First-principles data

[LDA] wurtzite MnTe(112̄0) slab, 8.9 Å thin film (remark: not the ground state): density of electronic states g(E) within roughly 0.2 eV on either side of the Fermi level = 0.580 states/eV per atom, degree of spin polarisation around EF = -59.58 %, highest spin moment of any atom = 4.242 Bohr magnetons
[r²SCAN+D3(BJ)] WPt12 in Im-3, (001) surface, 3.7 Å film: density of electronic states g(E) within roughly 0.2 eV on either side of the Fermi level = 1.504 states/eV per atom
[optPBE-vdW] La₃NiIn₃Ge₂ in P6̄2m: density of electronic states g(E) within roughly 0.2 eV on either side of the Fermi level = 0.590 states/eV per atom
[TM] CuAlGe in F-43m, (110) surface, 8.1 Å film: density of electronic states g(E) within roughly 0.2 eV on either side of the Fermi level = 0.279 states/eV per atom
[AM05] La₂AgSi, (010)-cut slab, slab thickness of about 9 Å, indexed in the ordered cell, Ag atoms nearest the surface replaced with Li: density of electronic states g(E) within roughly 0.2 eV on either side of the Fermi level = 0.921 states/eV per atom
[r²SCAN] Zr₃CoNi₂Al₃(101̄0) slab in P6̄2m, 5.9 Å thin film: density of electronic states g(E) within roughly 0.2 eV on either side of the Fermi level = 0.836 states/eV per atom
[r²SCAN] NbCoGe(112̄0) slab in P6₃mc, 6.0 Å thin film: density of electronic states g(E) within roughly 0.2 eV on either side of the Fermi level = 0.448 states/eV per atom, degree of spin polarisation around EF = 10.99 %, highest spin moment of any atom = 1.601 Bohr magnetons
[PBEsol] HfTiFeIr(110) slab in F4̄3m, 8.8 Å thin film: density of electronic states g(E) within roughly 0.2 eV on either side of the Fermi level = 0.588 states/eV per atom, highest spin moment of any atom = 0.001 Bohr magnetons
[PBEsol] ScIrGa₂, (110)-cut slab, slab thickness of about 8 Å, indexed in the ordered cell, Sc atoms nearest the surface replaced with Mg: density of electronic states g(E) within roughly 0.2 eV on either side of the Fermi level = 0.401 states/eV per atom
[r²SCAN] VCrMnGe in F-43m, (110) surface, 4.1 Å film (remark: doubtful): density of electronic states g(E) within roughly 0.2 eV on either side of the Fermi level = 0.497 states/eV per atom, degree of spin polarisation around EF = -12.57 %, highest spin moment of any atom = 3.310 Bohr magnetons
[r²SCAN] CuAl₄(110) slab in I4/mmm, 8.0 Å thin film (remark: doubtful): density of electronic states g(E) within roughly 0.2 eV on either side of the Fermi level = 0.324 states/eV per atom
[r²SCAN+SOC] Au2AgZn in P4/mmm: density of electronic states g(E) within roughly 0.2 eV on either side of the Fermi level = 0.272 states/eV per atom, average electron speed at the Fermi level = 10.07 10⁵ m/s